Computed values

| crystal | symmetry | system | method | result |
|---|---|---|---|---|
| TaNb₂C₃ | Immm | +4.5% shear deformation between [010] and [100] | PET-OMat-S (machine-learned potential) | strain energy 9.572 meV atom⁻¹; tangential stress 6.147 GPa |
| Ge₃Si₃N₈ | C2 | (001) biaxial strain, ε∥ = +1.6%, ε⊥ = 0 | PBEsol | strain energy 8.888 meV atom⁻¹; mean in-plane normal stress in the tension-positive convention 8.378 GPa |
| NaLa₂FeO₆ | R3̄ | ε_biax = +1% in the (112̄0) plane | SevenNet-0 (machine-learned potential) | strain energy -0.024 meV atom⁻¹; mean in-plane normal stress in the tension-positive convention 0.479 GPa |
| VPbS2 | P63/mmc | -1% biaxial strain in the (11-20) plane | rev-vdW-DF2 | strain energy 2.353 meV atom⁻¹; mean in-plane normal stress in the tension-positive convention -1.915 GPa |
| SiGe | Pmma | +2.4% biaxial strain in the (100) plane | MACE-MPA-0 (machine-learned potential) | strain energy 12.00 meV atom⁻¹; mean in-plane normal stress in the tension-positive convention 3.534 GPa |
| Na₂BaNBr | P4/mmm | ε_biax = +2% in the (110) plane | MACE-MPA-0 (machine-learned potential) | strain energy 4.150 meV atom⁻¹; mean in-plane normal stress in the tension-positive convention 1.216 GPa |
| GaAlPAs | R3m | (112̄0) biaxial strain, ε∥ = +1%, ε⊥ = 0 | PET-OMAD-S (machine-learned potential) | strain energy 2.373 meV atom⁻¹; mean in-plane normal stress in the tension-positive convention 1.712 GPa |
| cinnabar-type CdTe | P3121 | +1.5% biaxial strain in the (0001) plane, other dimensions held | MACE-MPA-0 (machine-learned potential) | strain energy 3.625 meV atom⁻¹; mean in-plane normal stress in the tension-positive convention 1.165 GPa |
| Zn₂SSe | P3m1 | ε_biax = +4.5% in the (0001) plane | PBEsol | strain energy 33.33 meV atom⁻¹; mean in-plane normal stress in the tension-positive convention 5.504 GPa |
| hexagonal Na₂CO₃ | - | ε_biax = +3% in the (0001) plane | PET-OMAD-S (machine-learned potential) | strain energy 7.954 meV atom⁻¹; mean in-plane normal stress in the tension-positive convention 3.325 GPa |
| NbTeF₂ | P4/mmm | ε_biax = +2.4% in the (001) plane | MACE-MPA-0 (machine-learned potential) | strain energy 16.49 meV atom⁻¹; mean in-plane normal stress in the tension-positive convention 4.493 GPa |
| ilmenite-type CoMnO₃ | - | [0001] axis strained uniaxially by -3% | PET-OMat-S (machine-learned potential) | strain energy 5.227 meV atom⁻¹; σ_uniaxial (tensile > 0) -5.500 GPa |
| WMoN₂ | P3m1 | (101̄0) biaxial strain, ε∥ = +3%, ε⊥ = 0 | PET-OMAD-S (machine-learned potential) | strain energy 40.73 meV atom⁻¹; mean in-plane normal stress in the tension-positive convention 18.25 GPa |
| SrZn2Sb2 | P-3m1 | +1.5% uniaxial strain along [11-20] | r2SCAN | strain energy 1.168 meV atom⁻¹; σ_uniaxial (tensile > 0) 1.195 GPa |
| PbAlGeH | P3m1 | [0001] axis strained uniaxially by -1.5% | LDA | strain energy 0.414 meV atom⁻¹; σ_uniaxial (tensile > 0) -0.684 GPa |
| Cs₂SnBr₂I₄ | Imm2 | [001] axis strained uniaxially by -0.8% | PET-OMAD-S (machine-learned potential) | strain energy 0.126 meV atom⁻¹; σ_uniaxial (tensile > 0) -0.126 GPa |
| low kalsilite (KAlSiO₄) | - | (112̄0) biaxial strain, ε∥ = -3%, ε⊥ = 0 | PET-OMAD-S (machine-learned potential) | strain energy 14.61 meV atom⁻¹; mean in-plane normal stress in the tension-positive convention -5.653 GPa |
| alpha-quartz SiO2 | P3221 | +1% biaxial strain in the (0001) plane | BKS (force field) | strain energy 0.733 meV atom⁻¹; mean in-plane normal stress in the tension-positive convention 0.907 GPa |
| Ga4TeSe3 | P3m1 | +1.5% uniaxial strain along [11-20] | LDA | strain energy 1.446 meV atom⁻¹; σ_uniaxial (tensile > 0) 1.227 GPa |
| HfZrSi₂O₈ | I4̄m2 | [100] axis strained uniaxially by +1.2% | PBEsol | strain energy 1.825 meV atom⁻¹; σ_uniaxial (tensile > 0) 4.421 GPa |
| HfFe₅Sn₂Ge₂ | Cm | ε_biax = +1% in the (100) plane | PET-OMat-S (machine-learned potential) | strain energy 2.154 meV atom⁻¹; mean in-plane normal stress in the tension-positive convention 2.042 GPa |
| La₃TaO₇ | Cmmm | ε_biax = +1% in the (001) plane | MACE-MPA-0 (machine-learned potential) | strain energy 2.007 meV atom⁻¹; mean in-plane normal stress in the tension-positive convention 2.043 GPa |
| MoW₃Se₆Te₂ | - | 2D slab, uniaxial strain of +2% in the sheet plane, transverse to the shortest primitive vector, no Poisson relaxation | PBEsol | strain energy 4.107 meV atom⁻¹; uniaxial stress (tension positive) 2.203 N/m |
| WMoSSe₃ | P3m1 | ε_biax = +2% in the (0001) plane | GFN1-xTB (tight binding) | strain energy 8.457 meV atom⁻¹; mean in-plane normal stress in the tension-positive convention 3.483 GPa |